- gaseous TaCl2(NMe2), name: dichloro(dimethylamido)tantalum: ωB97M-V without VV10//ωB97X-D3(BJ) (remark: not checked against measurements; a ground state's spin is unsure; spin-contaminated) orientationally averaged static electronic polarizability 16.8 Å³
- gaseous ZrCp2Me, name: bis(cyclopentadienyl)(methyl)zirconium: ωB97M-V without VV10//ωB97X-D3(BJ) (remark: not checked against measurements) orientationally averaged static electronic polarizability 23.3 Å³
- gaseous MoCpH, name: (cyclopentadienyl)hydridomolybdenum: ωB97M-V without VV10//ωB97X-D3(BJ) (remark: not checked against measurements; a ground state's spin is unsure) orientationally averaged static electronic polarizability 14.2 Å³
- gaseous ZrF(OH)2, name: fluorodihydroxozirconium: ωB97M-V without VV10//ωB97X-D3(BJ) (remark: not checked against measurements) orientationally averaged static electronic polarizability 8.53 Å³
- gaseous InMe(dmae), name: (2-dimethylaminoethoxo)(methyl)indium: ωB97M-V without VV10//ωB97X-D3(BJ) (remark: not checked against measurements) orientationally averaged static electronic polarizability 18.1 Å³
- gaseous MoF4(NH2), name: amidotetrafluoromolybdenum: ωB97M-V without VV10//ωB97X-D3(BJ) (remark: not checked against measurements) orientationally averaged static electronic polarizability 7.71 Å³
- gaseous Sn(iPr)(NMe2)2, name: bis(dimethylamido)(isopropyl)tin: ωB97M-V without VV10//ωB97X-D3(BJ) (remark: not checked against measurements) orientationally averaged static electronic polarizability 24.2 Å³
- gaseous Ta(OMe)3, name: trimethoxotantalum: ωB97M-V without VV10//ωB97X-D3(BJ) (remark: not checked against measurements) orientationally averaged static electronic polarizability 17.2 Å³